DFT results

| crystal | symmetry | method | mean atomic volume [A^3/atom] |
|---|---|---|---|
| Sr<sub>2</sub>SnTiO<sub>6</sub> | P4/mmm | LDA | 12 |
| TiAs | Fm-3m | GGA-PBEsol | 17 |